First-principles data

At the PET-MAD-S 1.6 (machine-learned potential) level, CoCN2 (P63/mmc) shows an elastic constant C44 of 75.21 GPa, a Poisson's ratio (Hill average) of 0.277, a longitudinal speed of sound in a polycrystal of 7.845 km/s, a transverse speed of sound in a polycrystal of 4.356 km/s and an elastic Debye temperature of 700.1 K.